{"formula": "alpha-quartz SiO2", "xc": "MACE-MPA-0 (machine-learned potential)", "ΔE relative to C2221 [meV atom⁻¹]": 8.12}